DFT results

compound & symmetry & system & functional & remark & net spin moment of the cell [μB] & largest spin moment on one atom [μB] \\
\hline
AlBNP & No. 156 & neutral B$_{P}$ defect, 36-atom supercell, -1% in-plane biaxial strain, (0001)-oriented in the ordered crystal's frame & PBEsol & doubtful & 0.218 & 0.026 \\
KLiSnN2 & P-4m2 & Ga substituting for Sn, 1 in 6 & r2SCAN & - & 1 & 0.135 \\